## H interstitial near the amorphous Al₂O₃/bixbyite In₂O₃(001) interface, 0.4 Å into the amorphous Al2O3 from interface 2, bonded to 1 O at charge +1, bonded to 1 In at charge -1, Fermi level at the VBM of bixbyite In2O3, against H2 molecules
HISS results
remark: one site in one model; not checked against measurements
formation energy (charge +1): -4.08 eV
formation energy (charge -1): 5.52 eV

## fluorinated α-Al2O3(1-102), with 8.2 terminal F and 8.2 bridging F per nm², band of the Al-F stretch of F bonded to Al (the higher in wavenumber of 2 such; one mode per cell), 1.2 nm² cell
rev-vdW-DF2 results
remark: such values missed their lab check in r2SCAN+rVV10
harmonic wavenumber: 913 cm-1

## amorphous In-Ga oxide (In:Ga = 3:1), O atom (bonded to 4 In; 3.15 Å from the defect) at an O vacancy holding two H (charge +2; as one H on metal and a hydroxyl; the missing O was bonded to 3 In and 1 Ga; nearest metals In at 2.1 Å, Ga at 2.2 Å, In at 2.2 Å, In at 2.5 Å and In at 3.4 Å)
DFT-r2SCAN results
remark: such values missed their lab check; a learned potential made the glass; the sign means little, as η is near 1
quadrupole coupling C_Q of ¹⁷O: 2.49 MHz
field-gradient asymmetry η: 0.93

## amorphous Ga-Zn-O with Ga:Zn = 1:1, H atom (of a hydroxyl; nearest O at 0.970 and 2.04 Å; its O has Zn at 1.96 Å (which has 5 O), Zn at 2.08 Å (4 O)) at interstitial H (charge -1; as a hydroxyl; nearest metals Ga at 2.5 Å, Zn at 2.6 Å, Zn at 2.8 Å, Zn at 2.8 Å and Ga at 3.1 Å)
LAK on r2SCAN geometries results
remark: such values missed their lab check, which had only other elements; a learned potential made the glass; metals trap two of the electrons; includes a lasting rearrangement of the glass
quadrupole coupling C_Q of ²H: 0.278 MHz
field-gradient asymmetry η: 0.08

## monoclinic HfO₂ (space group P2₁/c, no. 14), V_O-V_O associate, on the O site with 4 Hf neighbours at a mean 2.20 Å and the O site with 4 Hf neighbours at a mean 2.20 Å, net spin 0 μB at charge -2 and 1 μB at charge -3
DD-r2SCAN results
remark: the spin is unsure; a lower electronic state was found; such barriers missed their lab check, and real ones can be far lower
classical capture barrier from the configuration-coordinate curves (electron capture at charge -2): 0.00 eV
Marcus capture barrier (electron capture at charge -2): 0.01 eV

## (0001) surface of β-Si₃N₄ bearing 6.0 NH₂ and 6.0 NH per square nanometer, band of the torsion of NH2 bonded to Si (mixed with the wag of NH2 bonded to Si; one mode per cell) at the reacting site before the step N-H* + N-Hf(NH2)3* → (N)2Hf(NH2)2* + NH3 (earlier: HfCl4 binds at N-H and loses Cl as HCl, then NH3 replaces the grafted group's Cl with NH2, releasing HCl (three times)), 1.5 nm² cell
r2SCAN+rVV10 results
remark: such values missed their lab check in r2SCAN+rVV10
harmonic wavenumber: 722 cm-1

## wurtzite GaN with Be on 25% of the cation sites and Zr on 25% of the cation sites, stress-free, one quasi-random Ga24Be12Zr12N48 cell, single domain
DFT (LDA) results
remark: not checked against measurements
elastic constant C11: 267 GPa
elastic constant C12: 140 GPa
elastic constant C13: 123 GPa
elastic constant C33: 263 GPa
elastic constant C44: 83 GPa

## interstitially incorporated Rh in amorphous HfAl₂O₅, charge +3, Fermi level at mid-gap, mean over cells' lowest sites
HSE06 on r2SCAN geometries results
remark: not checked against measurements; a learned potential made the glass; the glass settled further in some cells
solution energy (against a free Rh atom): -1.12 eV

## excess Pt atom dissolved in fluorosilicate glass (SiOF) at 7% F, charge +2, Fermi level at mid-gap, mean over cells' lowest sites
r2SCAN+rVV10 on r2SCAN geometries results
remark: not checked against measurements; the glass is a bond-switching model
solution energy (against bulk Pt): 6.89 eV
solution energy (against a free Pt atom): 0.78 eV

## ordered Hf₀.₅Zr₀.₅O₂ (space group Cmmm, no. 65), point defect Cd_Hf
DFT-HSE06 results
remark: the host's gap may be too narrow
transition level above valence band (+2/+1): 0.57 eV
transition level below conduction band (+2/+1): 4.79 eV
transition level above valence band (+1/-2): 0.75 eV
transition level below conduction band (+1/-2): 4.61 eV

## cyclo[CCH₂CHCHCHCHCH₂CH] adsorbate on the Al/Cu-terminated (101) surface of the θ phase of CuAl₂
rev-vdW-DF2 results
remark: the surface itself rearranges
shortest bond from adsorbate C to surface Al: 2.04 Å
shortest bond from adsorbate C to surface Cu: 2.11 Å
longest C-C bond length within the adsorbate: 1.54 Å

## [TiO(OH)₄]²⁻(aq) + C₆H₆O(aq) ⇌ [TiO(C₆H₅O)(OH)₃]²⁻(aq) + H₂O, ligand, in any protonation state: phenolate
ωB97M-V/SMD//B3LYP-D4 with no outer waters results
remark: not checked against measurements, and ωB97M-V/SMD's mean absolute error on binding constants is 9.3 log units
log10 of the equilibrium constant at 25 °C: 2.6
standard Gibbs energy of reaction at 25 °C: -14.9 kJ/mol

## hydroxylated α-cristobalite SiO₂(101) (single silanols, 4.9 OH/nm²), N atom (in a molecule with no bond to the surface; bonded to H, N and C; accepting an H bond from O, donating an H bond to O) of intact adsorbed MeNHNH2, coverage 0.61 per nm²
r2SCAN ΔSCF on r2SCAN+rVV10 geometries results
remark: its lab check passed, but had no case like this
core-level N 1s binding energy (from the vacuum level of the adsorbate-free surface, calibrated to one measured line): 406.29 eV

## Ti substituting for Sc at the coincidence interface of Al3Sc(111) with Ti-terminated TiN(111), one solute atom per 0.87 nm², matched at 1:4 surface cells, rotated by 0°, TiN strained by -3.4% and -3.4%
RPBE results
remark: the same calculation in r2SCAN missed its lab check; an idealized interface, with no sites tried inside the TiN; the conductor would break within itself first
Rice-Wang change in the work of separation per solute atom (negative if embrittling) (solute on the Al3Sc fracture surface): 0.07 eV

## metal-ferroelectric-metal stack of (001)-oriented P4mm PbTiO₃ and Pt(001) electrodes at zero bias, 17 cation planes thick, ending in TiO2, fcc Pt strained to fit the film, abrupt single-domain model, with Al in place of all the outermost cations at its top interface, polarized toward the top interface, reached by spontaneous reversal from the opposite polarity
r2SCAN+rVV10 results
remark: not checked against measurements
out-of-plane strain in the film's middle (relative to the bulk at the same in-plane lattice): -2.0 %
mean out-of-plane polar cation-anion offset in the bulk: 0.41 Å

## amorphous In-Ga-O with In:Ga = 2:1, In atom (bonded to 7 O at 2.13 to 2.65 Å), defect-free, quenched sample 4
LAK on r2SCAN geometries results
remark: such values missed their lab check, which had only other elements; a learned potential made the glass
quadrupole coupling C_Q of ¹¹⁵In: -140 MHz

## Er-doped polar orthorhombic Hf₀.₅Zr₀.₅O₂ (Pca2₁) with Er on 6.25% of cation sites and charge-compensating vacancies on 1.56% of O sites, (001) film at 0% biaxial strain, one quasi-random Hf15Zr15Er2O63 cell, uniform polarization reversal with oxygen crossing the cation planes, through Pbcm
DFT-PBEsol results
remark: not checked against measurements
switching barrier: 152.6 meV per formula unit
energy of the reversed state relative to the start, with the dopants left in place: 3.1 meV per formula unit
spontaneous polarization (half the charge switched along c): 66.4 μC/cm²

## the reaction MoCl4* → MoCl3* + Cl* on Si-terminated tetragonal MoSi2(112) precovered with 6.5 CH3 per nm², 1.24 nm² cell
harmonic transition-state theory on rev-vdW-DF2 results
remark: this method missed its lab check on clean surfaces' barriers; the layer has a lower arrangement that the search missed; the surface itself rearranges; the layer rearranges into a higher form than its reference, and a lower one may exist; may include a further rebuilding of the surface; may be too fast, as any rise to the separated fragments isn't counted
log10 of the reaction probability per collision from the gas (300 °C, if the layer doesn't block it): -2.5

## Sr₄Ti₃O₁₀ in the Ruddlesden-Popper structure with 1 substitutional Pb on the Sr sublattice per 2-formula-unit cell, stress-free, space group P1, the ideal Ruddlesden-Popper cell's axes a ≤ b
DFT-PBEsol results
remark: not checked against measurements; includes local shifts around the defects
mean polar displacement of Ti along a: 0.004 Å
mean polar displacement of Ti along b: 0.036 Å
mean polar displacement of Ti along c: 0.007 Å

## Ru(C2H5)Cp(CO)2 adsorbed on Ru(0001) precovered with 10.1 O per nm², 1.59 nm² cell
rev-vdW-DF2 results
remark: this method missed its lab check on clean surfaces
adsorption energy (negative if bound): -1.23 eV

## zinc-blende GaP (space group F-43m), vacancy of P next to interstitial H, charge -1, spin 1/2, about Cs symmetry, nucleus: P with 4 Ga at 2.35 to 2.40 Å, 2.4 Å from the atom with the most spin
PBEsol on HSE06 geometries results
remark: the isotropic part lacks core polarization; in a test radical the isotropic part was over 25% off the all-electron value
isotropic ³¹P hyperfine coupling a: 182 MHz
axial ³¹P hyperfine coupling b (A∥ = a + 2b): 17.6 MHz

## Si/C co-substituted zinc-blende AlN with cation-site Si and anion-site C fractions of 4.17% and 4.17% respectively, stress-free, one quasi-random Al46Si2C2N46 cell
r2SCAN+rVV10 results
remark: not checked against measurements
energy relative to the wurtzite phase: 46.8 meV per formula unit

## uncharged aqueous species [Fe(C₆H₆O₇)(H₂O)₃], octahedral, quintet, ligand bound by 1 alcohol OH and 2 carboxyl O, protonated at carboxyl O and coordinated alcohol O; ligand, in any protonation state: citrate
B3LYP-D4/C-PCM with no outer waters results
shortest bond length from Fe to the ligand's carboxyl O: 2.023 Å
longest bond length from Fe to the ligand's carboxyl O: 2.136 Å
bond length from Fe to the ligand's alcohol OH: 2.224 Å
shortest bond length from Fe to water: 2.156 Å
longest bond length from Fe to water: 2.168 Å

## InGaZnO₄ (space group P2/m, no. 10), Li_Zn-Mg_Zn associate, Ga and Zn ordered in rows, charge +1, spin 1, about Cs symmetry
DD-PBE0 on HSE06 geometries results
net spin on all the Ga atoms: -0.03 electrons
net spin on all the In atoms: -0.01 electrons
net spin on all the Li atoms: -0.01 electrons
net spin on all the Mg atoms: 0.00 electrons
net spin on all the O atoms: 2.04 electrons
net spin on all the Zn atoms: 0.00 electrons

## homogeneous gas reaction in which Rh(CH₂CHCH₂)(CO)₂ oxidatively adds SiH₄ to afford RhH(CH₂CHCH₂)(SiH₃)(CO)₂
CCSD(T)//ωB97X-D3(BJ) results
remark: the same calculation in ωB97M-V missed its lab check on activation energies; a lower saddle may exist; part of the path wasn't followed, so the barrier may be higher; its basis overbinds saddles with such heavy atoms, so the barrier is probably too low
transition-state enthalpy at 298 K (relative to the separated reactants, singlet path): 4.5 kJ/mol

## one adsorbed iridium atom at a step with a triangular microfacet (B type) on the (0001) surface of zirconium
RPBE results
remark: the same calculation in r2SCAN+rVV10 missed its lab check on metal adatoms; the program warned about an electronic state; the slab's magnetism may be an artefact
adsorption energy at the step's foot, from the free atom (negative if bound): -8.045 eV

## As vacancy complexed with F near the interface of coherently strained In₀.₅Ga₀.₅As on InP(001), 0.8 Å into the In0.5Ga0.5As from interface 1
DFT-HSE06 results
remark: one site in one model; its depth differs with its charge
net spin moment (charge state 0): 0.00 μB
length of the F atom's shortest bond, to Ga (charge state 0): 1.917 Å
intrinsic atomic orbital (IAO) charge of the F atom (charge state 0): -0.53 e

## amorphous In-Ga-O with In:Ga = 1:5, O atom (bonded to 1 In and 3 Ga; to 1 In and 2 Ga without the defect; 3.96 Å from the defect) at interstitial H (charge -1; as H on metal; nearest metals Ga at 1.5 Å, Ga at 2.6 Å, Ga at 2.7 Å, In at 2.8 Å and Ga at 3.1 Å)
LAK on r2SCAN geometries results
remark: such values missed their lab check; a learned potential made the glass; usually not the lowest form at this charge; includes a lasting rearrangement of the glass; the sign means little, as η is near 1
quadrupole coupling C_Q of ¹⁷O: -2.88 MHz

## ScSi (space group Cmcm), interstitial C next to a vacancy of Sc, in a hole beside the vacant site
DFT-r2SCAN results
remark: probably only metastable against splitting into two defects
relaxation volume (192-site supercell): 2.0 Å³
distance from the defect atom to the nearest Si atom: 1.95 Å
distance from the C defect atom to the center of the vacant site: 3.01 Å
Bader charge of the C defect atom: -2.35 e

## C (space group Fd-3m, no. 227), B_C-O_C associate, charge -2, spin 1/2, about C1 symmetry, nucleus: C with 4 C at 1.53 to 1.55 Å, 2.33 Å from the atom with the most spin, the higher in isotropic coupling's size of 2 such
DD-PBE0 on HSE06 geometries results
isotropic ¹³C hyperfine coupling a: 44.9 MHz
axial ¹³C hyperfine coupling b (A∥ = a + 2b): 3.61 MHz
net spin on the atom (in its Voronoi cell): 0.034 electrons

## amorphous In-Zn oxide (In:Zn = 2:1), O atom (bonded to 2 In and 2 Zn at 1.99 to 2.22 Å), defect-free, quenched sample 4
r2SCAN with semicore states results
remark: such values missed their lab check; a learned potential made the glass
quadrupole coupling C_Q of ¹⁷O: 2.08 MHz

## gas-phase dissociative electron attachment e⁻ + Hf(vinyl)(NMe2)3 → Hf(NMe2)3 + C2H3⁻
r2SCAN-D4//ωB97X-D3(BJ) results
remark: not checked against measurements
thermochemical threshold energy at 0 K: 3.17 eV